wurtzite GaN (P63mc, hexagonal), Va(N)-Mg(Ga) pair, charge 0, atom: Mg with 3 N at 2.00 Å, part of the defect by PBEsol ΔSCF on r2SCAN geometries (remark: such values missed their lab check, which had only other elements; the frozen core may make Mg's shifts 10 to 20% too large) -> core-level Mg 2p binding-energy shift (relative to Mg on Ga's site at charge -1) 1.05 eV
dimerized Si(100)-(2×1) with one terminal Si-F bond per dimer atom, etch step (*Ge)(*Si)(*SiF)SiF + HF(g) → (*Ge)(*SiF)SiF2 + *SiH (HF breaking the Si-Si back bond; Ge in place of one of the site's Si neighbours), 1.18 nm² cell by r2SCAN+rVV10 (remark: its k-points omit Γ, so the gap may be too wide) -> computed gap of the thin slab with its surface states (before the step) 1.43 eV, computed gap of the thin slab with its surface states (at the transition state) 1.33 eV, computed gap of the thin slab with its surface states (with the products adsorbed) 1.54 eV
reaction NbCl* + H* → Nb* + HCl* on Si-terminated NbSi2(10-12) by harmonic transition-state theory on r2SCAN+rVV10//rev-vdW-DF2 (remark: the same calculation in rev-vdW-DF2 missed its lab check on barriers; the surface itself rearranges) -> log10 of the backward rate constant in s⁻¹ (300 °C, per site at unit coverages) 7.5
O vacancy with 2 added H atoms near the amorphous Al2O3/bixbyite In2O3(001) interface, 7.3 Å into the bixbyite In2O3 from interface 1 by DFT-r2SCAN (remark: one site in one model; the passivant doesn't stay bonded at the defect; an unsure charge correction; not checked against measurements) -> binding energy (positive if bound) relative to 2 separate atoms of interstitial H 7.3 Å into the bixbyite In2O3 (Fermi level at the VBM of bixbyite In2O3) -0.66 eV, binding energy (positive if bound) relative to 2 separate atoms of interstitial H 7.3 Å into the bixbyite In2O3 (Fermi level at mid-gap of bixbyite In2O3) -0.66 eV
AlCl3 adsorbed on α-cristobalite SiO2(101) with 2.4 × 10¹⁴ OSiMe3 and 2.4 × 10¹⁴ OH per cm², coverage 0.61 per nm², intact by ωB97M-V//r2SCAN+rVV10 (remark: not checked against measurements; distant slab atoms move, so it may depend on the cell's size; one of several forms of this termination) -> adsorption energy (against half a free Al2Cl6 molecule) -0.99 eV
polar orthorhombic HfO2 (space group 29) with cation-site Ni at 9.38% and compensating O vacancies on 4.69% of the O sublattice, stress-free, one quasi-random Hf29Ni3O61 cell by r2SCAN+rVV10 -> mean Bader charge of Ni 1.30 e, mean Bader charge of Hf 2.72 e, mean Bader charge of O -1.36 e
first intermediate in the aqueous cleavage of the Si-N bond of Si(NH2)3-N(CH3)2 (a cluster model of SiCN) by water (helped by H3PO4), 3 further explicit waters, etchant at 1 mol/L, associative path; at this point: adduct by ωB97M-V/SMD//B3LYP-D4 -> Si-N Wiberg bond order (bond to the leaving group) 0.44, intrinsic atomic orbital charge on the central Si 1.72 e, intrinsic atomic orbital charge on the leaving N -0.47 e, Si-O Wiberg bond order (new bond) 0.65
the reaction Al(N(CH3)2)(Me-amd)* → Al(Me-amd)* + N(CH3)2* on Al/Rh-terminated RhAl(110), Me-amd: N,N'-dimethylacetamidinate by harmonic transition-state theory on optB88-vdW//rev-vdW-DF2 (remark: the same calculation in rev-vdW-DF2 missed its lab check on barriers) -> log10 of the forward rate constant in s⁻¹ (200 °C) 3.6, log10 of the forward rate constant in s⁻¹ (300 °C) 5.2, log10 of the forward rate constant in s⁻¹ (400 °C) 6.4, log10 of the backward rate constant in s⁻¹ (300 °C, per site at unit coverages) 9.1
AlHF2(a) → AlHF(a) + F(a) on IrAl(110)-Al/Ir by rev-vdW-DF2 (remark: the saddle has no imaginary mode on a rigid slab) -> Al-F distance in the transition state (breaking bond) 3.27 Å, net Bader charge on the adsorbate in the transition state 0.12 e, zero-point correction to the forward barrier -0.02 eV
Br-covered Pt(111) at a coverage of 5.0 Br atoms/nm², starting from the clean surface, reaction 1/2 Br2(g) → Br(surface), 0.80 nm² cell by RPBE//r2SCAN+rVV10 (remark: r2SCAN+rVV10 missed its lab check; r2SCAN+rVV10's magnetism here may be an artefact) -> mean reaction energy (from zero up to this coverage) -0.84 eV, mean reaction energy (from 3.7 per nm² up to this coverage) -0.80 eV
amorphous InGaZnO4 quenched at 3 K/ps, O atom (bonded to 1 In, 1 Ga and 2 Zn; to 1 Ga and 2 Zn without the defect; 3.85 Å from the defect) at an O vacancy (charge +2; the missing O was bonded to 3 Ga; nearest metals Ga at 1.7 Å, Ga at 2.1 Å, Ga at 2.7 Å, Ga at 2.7 Å and In at 3.3 Å) by HSE06 on r2SCAN geometries (remark: such values missed their lab check; a learned potential made the glass; includes a lasting rearrangement of the glass) -> quadrupole coupling C_Q of ¹⁷O 2.85 MHz
[Ga(C6H4O2)(H2O)4]⁺ cation in water, octahedral, singlet, ligand bound by 2 phenolic O; ligand, in any protonation state: catecholate by ωB97M-V/SMD//B3LYP-D4 with 12 explicit outer waters -> total intrinsic atomic orbital charge on the outer waters 0.36 e
cyclo[C(CH)CHCHCHCH]_ad + O_ad → cyclo[C(C)CHCHCHCH]_ad + OH_ad on the (211) surface of Rh by r2SCAN+rVV10//rev-vdW-DF2 (remark: not checked against measurements; the slab's lower magnetic state isn't used) -> reaction energy (each species adsorbed separately) -0.60 eV
Si(CH3)(CHCH2)* → SiCH3* + CH2CH* on Al-terminated θ-CuAl2(001) by harmonic transition-state theory on optB88-vdW//rev-vdW-DF2 (remark: the same calculation in rev-vdW-DF2 missed its lab check on barriers) -> log10 of the forward rate constant in s⁻¹ (200 °C) 2.9, log10 of the forward rate constant in s⁻¹ (300 °C) 4.7, log10 of the forward rate constant in s⁻¹ (400 °C) 6.0, log10 of the backward rate constant in s⁻¹ (300 °C, per site at unit coverages) 2.7
gas-phase dissociative ionization e⁻ + Si(vinyl)Cl2 → Si(vinyl)Cl + Cl⁺ + 2 e⁻ by CCSD(T)//ωB97X-D3(BJ) (remark: not checked against measurements) -> thermochemical threshold energy at 0 K 16.07 eV
gas-phase dissociative electron attachment e⁻ + Li(MeCp) → Li⁻ + MeCp by B2GP-PLYP-D3(BJ)//ωB97X-D3(BJ) (remark: not checked against measurements) -> thermochemical threshold energy at 0 K 3.06 eV
gas-phase dissociative ionization e⁻ + GaMe2(tBu) → GaMe(tBu)⁺ + CH3 + 2 e⁻ by B2GP-PLYP-D3(BJ)//ωB97X-D3(BJ) (remark: not checked against measurements) -> thermochemical threshold energy at 0 K 8.82 eV
clean Ge(100)-p(2×2) surface with asymmetric dimers, N atom (in N2, which has no bond to the surface; bonded to N; one of 2 alike) of reacted N2O (split into N2 (with no bond to the surface) and O (on Ge)), coverage 0.78 per nm² by r2SCAN ΔSCF on r2SCAN+rVV10 geometries (remark: not checked against measurements; other products may be lower) -> initial-state part of the N 1s shift (relative to N bonded to N in gaseous N2O) 0.58 eV
bare RuAl(110), C atom (in C2H7NSi; bonded to 3 H and N; one of 2 alike) of reacted SiH3(NMe2) (split into C2H7NSi (on Al and Ru) and 2 × H (on Ru)), coverage 1.00 per nm² by r2SCAN ΔSCF on r2SCAN+rVV10 geometries (remark: not checked against measurements; other products may be lower) -> core-level C 1s binding-energy shift (relative to C bonded to 3 H and N in gaseous SiH3(NMe2), after adding the adsorbate-free surface's work function) -1.49 eV, initial-state part of the C 1s shift (relative to C bonded to 3 H and N in gaseous SiH3(NMe2), after adding the adsorbate-free surface's work function) 0.80 eV, final-state (screening) part of the C 1s shift (relative to C bonded to 3 H and N in gaseous SiH3(NMe2), after adding the adsorbate-free surface's work function) -2.29 eV
reaction SiN(CH3)2* → N(CH3)2* + Si* on Si-terminated hexagonal MoSi2(10-11) by rev-vdW-DF2 (remark: this method missed its lab check) -> activation barrier from the adsorbed reactant 0.81 eV
gas-phase reaction Mo(OtBu)5 → Mo(OH)(OtBu)4 + Me2C=CH2 by ωB97M-V//PBE0-D3(BJ) (remark: not checked against measurements) -> reaction enthalpy at 298 K 55.5 kJ/mol, Gibbs energy of reaction at 298 K and 1 bar -4 kJ/mol, Gibbs energy of reaction at 500 K and 1 bar -45 kJ/mol, Gibbs energy of reaction at 700 K and 1 bar -86 kJ/mol
isolated Ne⁰–Ni⁰ atom pair, lowest electronic state found, relative to the separate atoms by scalar-relativistic CCSD(T) (remark: not checked against measurements) -> interaction energy (0.15 Å apart) 9541.4 eV, interaction energy (0.2 Å apart) 5415.7 eV, interaction energy (0.25 Å apart) 3401.5 eV, interaction energy (0.3 Å apart) 2300.5 eV, interaction energy (0.35 Å apart) 1553.3 eV, interaction energy (0.4 Å apart) 1062.3 eV
Ni/Si-terminated NiSi(111) with adsorbed CH3CH(CH2)NC(CH2)NC(CH3)CH3 by rev-vdW-DF2 (remark: this method missed its lab check; the surface itself rearranges) -> formation energy (against CH4(g), NH3(g) and H2(g)) 5.66 eV
isolated Si⁰–Ti⁰ atom pair, lowest electronic state found, head-on collision, by centre-of-mass energy by scalar-relativistic r2SCAN (remark: not checked against measurements; r2SCAN's free Ti atom has a configuration that isn't the lowest in CCSD(T)) -> distance of closest approach (at 1 eV) 1.703 Å, distance of closest approach (at 3 eV) 1.604 Å, distance of closest approach (at 10 eV) 1.410 Å, distance of closest approach (at 30 eV) 1.177 Å, distance of closest approach (at 100 eV) 0.925 Å
fluorinated (-111) surface of monoclinic HfO2 with 18.3 F atoms per nm², reaction Hf* + 4 F* + 3 HNMe2(g) → Hf vacancy + HfF(NMe2)3(g) + 3 HF(g) at a top Hf atom (originally bonded to already come out onto the surface, 6.3 Å from its site, and has 6 F), in a rebuilt form of the surface, 1.31 nm² cell by HSE06-D3(BJ)//r2SCAN+rVV10 (remark: r2SCAN+rVV10 missed its lab check on which materials etch; the surface has many rebuilt forms, and lower ones may exist; the surface is metastable, as it has a lower form) -> overall reaction energy per atom removed 5.91 eV
rearranged form of bare monoclinic HfO2(001), after replacing 8.5 O per nm² by S, reaction O(surface) + H2S(g) → S(surface) + H2O(g), 1.05 nm² cell by rev-vdW-DF2//r2SCAN+rVV10 (remark: not checked against measurements; a rebuilt layer, which a real surface needn't reach) -> mean reaction energy (from zero up to this coverage) 0.25 eV, mean reaction energy (from 5.7 per nm² up to this coverage) 0.79 eV
amorphous form of Ga2O3, O atom (bonded to 3 Ga; 3.92 Å from the defect) at an O vacancy holding one H (charge +1; as H on metal; the missing O was bonded to 3 Ga; nearest metals Ga at 1.7 Å, Ga at 2.0 Å, Ga at 2.0 Å, Ga at 2.9 Å and Ga at 3.1 Å) by LAK on r2SCAN geometries (remark: such values missed their lab check; a learned potential made the glass) -> quadrupole coupling C_Q of ¹⁷O 5.77 MHz
initially clean InP(110) with 8.2 adsorbed HBr molecules per nm², removal of one surface atom as InBr3(g), 1.47 nm² cell by r2SCAN+rVV10 (remark: not checked against measurements; a rebuilt layer, which a real surface needn't reach; an upper bound) -> removal energy (at the easiest site found, with any ligands taken from the surface) 3.08 eV
decomposition of surface-bound CH3CH2I to surface-bound C2H5 and iodine adatom on Co(0001) by optB88-vdW//rev-vdW-DF2 (remark: not checked against measurements) -> reaction energy (each species adsorbed separately) -1.16 eV
the aqueous cleavage of the Si-N bond of Si(NH2)2F-NHSiH3 (a cluster model of silicon nitride) by water (helped by H2PO4⁻), 3 further explicit waters, etchant at 1 mol/L, associative path by ωB97M-V/C-PCM//B3LYP-D4 (remark: this method missed its lab check) -> Gibbs energy of the fourth intermediate relative to the separated reactants (adduct, 25 °C) -16.6 kJ/mol, Gibbs energy of the fifth transition state relative to the separated reactants (Si-O forms, 25 °C) 3.6 kJ/mol, Gibbs energy of the fifth intermediate relative to the separated reactants (adduct, 25 °C) -3.6 kJ/mol, Gibbs energy of the sixth intermediate relative to the separated reactants (adduct, 25 °C) -37.6 kJ/mol, Gibbs energy of the seventh transition state relative to the separated reactants (H transfer, 25 °C) -16.9 kJ/mol, Gibbs energy of the seventh intermediate relative to the separated reactants (adduct, 25 °C) -25.3 kJ/mol
initially bare wurtzite ZnO(10-10), after adsorbing 11.9 H per nm², 1.34 nm² cell by r2SCAN+rVV10 -> mean Bader charge (added H bonded to 1 Zn) -0.39 e, mean H-Zn bond length (added H bonded to 1 Zn) 1.549 Å
an isolated pair of neutral Ni and Sb atoms, lowest electronic state found, head-on collision, by centre-of-mass energy by scalar-relativistic ωB97M-V (remark: not checked against measurements) -> distance of closest approach (at 1000 eV) 0.623 Å, distance of closest approach (at 3000 eV) 0.4498 Å